trigonal CuAlP2S6(0001) surface [P-3, trigonal] by HSE06, with the vacuum from r2SCAN+rVV10 → ionization energy I from DFT-HSE06 6.98 eV, HSE06 electron affinity of the most stable surface 3.79 eV
SiC: 4H-SiC with 1 B, 2 C and 1 N added, and 1 Si removed, in charge state +1, structure 9a53dc by our DFT code (PBEsol) → energy relative to the initial configuration 0.71 eV
cubic SnSbAsTe [F-43m, cubic] by a learned potential, which relaxed it where DFT didn't → V (MLIP-relaxed) 27.30 A^3/atom, formation energy E_f from a purely MLIP-based relaxation -0.088 eV per atom, energy above hull after MLIP-only relaxation 73 meV/atom
NaNi2Si2 [I4/mmm], (001) surface, no spin by r2SCAN meta-GGA → electron work function 2.36 eV
Cu: the Cu(111) surface with 1 Cl, 2 O and 1 H added, structure 870d89 by our DFT code (PBEsol) → energy relative to the initial configuration -0.54 eV
tetragonal NpRh2Ge2 [I4/mmm, tetragonal] by r2SCAN meta-GGA → volume 17.9 A^3/atom
RbBaF3 [Pnma] by r2SCAN meta-GGA → volume 22.9 A^3/atom
InSe, doped with 10^17.55 cm⁻³ Cd, grown at 650 °C with anion share 1 and 10^0 bar of hydrogen, annealed at 400 °C by our DFT code (r2SCAN) → log10 hole carrier concentration (cm-3) 17.41, log10(compensating charge concentration [cm^-3]) 14.86, log₁₀ solid solubility (cm⁻³) 17.59, supersaturation in energy terms -0.00766 eV
AlGaN with 81% Al content doped with 10^19.1 cm⁻³ of silicon and grown at 1050 °C under Δμ(N) = −0.3 eV by HSE (32% exact exchange) defect energies with charge neutrality → log₁₀ of the free-electron density n_e in cm⁻³ 15.61, supersaturation of the n-type dopant 0.403 eV
orthorhombic BiO(NO3) [Pcca, orthorhombic] by r2SCAN+rVV10 → enthalpy of formation -0.81 eV per atom
orthorhombic PrNiH3(111) surface [Cmcm, orthorhombic] by r2SCAN meta-GGA → electron work function 3.22 eV
hexagonal SrPt2(0001) surface [P6/mmm, hexagonal] by DFT (PBE) → surface energy 1.00 J/m²
trigonal SrCd2I6(10-12) surface [P-31m, trigonal] by r2SCAN+rVV10 → surface energy 0.14 J/m²
Si, doped with 10^19.6 cm⁻³ B, grown at 1200 °C by VASP (PBEsol) → log10 hole carrier concentration (cm-3) 19.60, acceptor transition level relative to the VBM 0.0263 eV, supersaturation in energy terms -0.221 eV
Pd(100) strained by +2% and exposed to Ag at a flux of 12 ML/s at 400 K by PBE hop and exchange barriers with kinetic Monte Carlo → proportion of atoms substituted into the seed layer by exchange 0.0 %
hexagonal CsZnF3 [P6_3/mmc, hexagonal], ion: Zn, by: vacancy, directions: 1 by r2SCAN (on a learned potential's structures, which DFT didn't relax again where its forces were small, with any size correction from that potential's own relaxations) → zinc vacancy migration energy 0.65 eV
orthorhombic AcSBr [Pca2_1, orthorhombic] by r2SCAN+rVV10 → enthalpy of formation -2.49 eV per atom
Cu3Pd-covered Rh(111) subjected to +2% strain at T = 90 °C by RPBE → lowest second-layer exchange energy 0.63 eV, E_ads,CO -1.18 eV
Cu3TaTeSe2S [Cm] by r2SCAN+rVV10 → enthalpy of formation -0.53 eV per atom
monoclinic Sr3H4(BH4)2 [C2/m, monoclinic] by r2SCAN meta-GGA → volume 11.2 A^3/atom
monoclinic MgNbN2 [C2/m, monoclinic] by r2SCAN meta-GGA → enthalpy of formation -1.22 eV per atom
Na-doped SnSe (10^17.5 cm⁻³) grown at 350 °C with an anion share of 1 by VASP (PBEsol with hybrid band edges) (remark: in holes, at the solubility limit) → log10 doping limit (cm⁻³) 19.62
hexagonal KPt(10-10) surface [P6_3/mmc, hexagonal] by DFT (PBE) → electron work function 2.01 eV
rhombohedral NaSnBr3 [R-3, rhombohedral] by r2SCAN meta-GGA → electronic part of the relative permittivity at the r²SCAN level 3.82